{"formula": "Sc4SnSe3", "sg": "Cmmm, orthorhombic", "xc": "rMS-RPBEl", "calculated energy band gap [eV]": 0.00}
{"formula": "U2PN2", "sg": "I4/mmm, tetragonal", "xc": "MACE-MPA-0 (machine-learned potential)", "heat of formation [eV per atom]": -1.29}
{"formula": "W9Nb2", "sg": "C2/m, monoclinic", "xc": "DFT-r2SCAN", "density of electronic states g(E) within roughly 0.4 eV on either side of the Fermi level [states/eV per atom]": 0.379}
{"formula": "C12H10Br2CdN2O4", "sg": "P-1", "case": "on the lattice of C12H10Cl2CdN2O4", "xc": "rVV10", "CBM effective mass [m_0]": 5.27}
{"formula": "ordered Mo0.25W0.75S0.25Se1.75", "sg": "P3m1, trigonal", "xc": "r2SCAN+rVV10", "calculated energy band gap [eV]": 0.89}
{"formula": "ScCuV2O7", "sg": "C2, monoclinic", "xc": "r2SCAN-L", "mean atomic volume [Å3/atom]": 12.7}
{"formula": "Sc3AlO6", "sg": "R3, rhombohedral", "xc": "DFT-r2SCAN", "calculated energy band gap [eV]": 4.89}
{"formula": "BaLa2O4", "sg": "Cmcm, orthorhombic", "case": "[100] axis strained uniaxially by +0.75%", "xc": "PET-MAD-S 1.6 (machine-learned potential)", "mean atomic volume [Å3/atom]": 18.4}
{"formula": "FeV2S4", "sg": "C2/m, monoclinic", "xc": "PBEsol+DMFT", "largest local d moment surviving at long times in the paramagnet [μ_B]": 0.749, "maximum instantaneous local moment of a d shell [μ_B]": 1.847, "quasiparticle mass renormalization": 1.722}
{"formula": "La2NiAl4Si2", "sg": "I4/mmm", "xc": "DFT-PBEsol", "heat of formation [eV per atom]": -0.61}
{"formula": "CaTeF6", "sg": "C2/m, monoclinic", "xc": "DFT-PBEsol", "heat of formation [eV per atom]": -2.71}
{"formula": "potassium hexachloroplatinate", "sg": "P4/mnc, tetragonal", "xc": "HSE06@PBE", "calculated smallest direct gap [eV]": 3.175}
{"formula": "T′-lanthanum cuprate", "case": "applied [100]–[001] shear of +2.4%", "xc": "DFT-r2SCAN", "⟨dNN⟩ [Å]": 2.206, "d_min(O–first shell) [Å]": 1.996, "longest O bond length in the first coordination shell [Å]": 2.378}
{"formula": "Ag2Bi2ZrO4Se2", "sg": "I4/mmm", "case": "-0.75% biaxial strain in the (001) plane", "xc": "PET-OMAD-S (machine-learned potential)", "mean atomic volume [Å3/atom]": 16.1}
{"formula": "ZrNi2Ge", "sg": "P63/mmc, hexagonal", "case": "+2.4% biaxial (0001) strain at constant perpendicular cell length", "xc": "DFT-r2SCAN", "⟨dNN⟩ [Å]": 2.535, "d_min(Ni–first shell) [Å]": 2.478, "longest Ni bond length in the first coordination shell [Å]": 2.745}
{"formula": "Co3NiAl4", "sg": "P3m1, trigonal", "xc": "PBEsol+DMFT", "largest local d moment surviving at long times in the paramagnet [μ_B]": 0.616, "maximum instantaneous local moment of a d shell [μ_B]": 1.545, "quasiparticle mass renormalization": 1.869}
{"formula": "manganese titanate", "sg": "Pnma, orthorhombic", "xc": "DFT-HSE06", "remark": "not the ground state", "calculated energy band gap [eV]": 2.50}
{"formula": "CoIn3", "sg": "P42/mnm, tetragonal", "case": "+1.6% biaxial (100) strain at constant perpendicular cell length", "xc": "DFT-PBEsol", "calculated energy band gap [eV]": 0.00}
{"formula": "Cs2Cd2PBi", "sg": "P4mm, tetragonal", "xc": "DFT-r2SCAN", "density ρ [g cm⁻³]": 5.887, "⟨dNN⟩ [Å]": 3.145, "length of lattice vector a [Å]": 4.806, "unit-cell parameter c [Å]": 8.922, "mean P-site bond distance (CN = 4) [Å]": 2.811}
{"formula": "V5Al4", "sg": "I4/mmm, tetragonal", "xc": "DFT-PBEsol", "density of electronic states g(E) within roughly 0.2 eV on either side of the Fermi level [states/eV per atom]": 0.588}
{"formula": "cobalt(III) oxide", "sg": "Ia-3, cubic", "xc": "DFT-r2SCAN", "mean atomic volume [Å3/atom]": 8.7}
{"formula": "CdPb4S4Se", "sg": "R3m, rhombohedral", "case": "[11-20] axis strained uniaxially by +2.25%", "xc": "DFT-r2SCAN", "remark": "doubtful", "CBM effective mass [m_0]": 0.19}
{"formula": "Sn2CdS3", "sg": "Cmmm, orthorhombic", "case": "Cmmm site ordering", "xc": "rVV10", "density of electronic states g(E) within roughly 0.4 eV on either side of the Fermi level [states/eV per atom]": 0.147}
{"formula": "Pu2O2Te", "sg": "P-3m1, trigonal", "xc": "DFT-PBEsol", "magnetization M [Bohr magnetons per atom]": 2.00}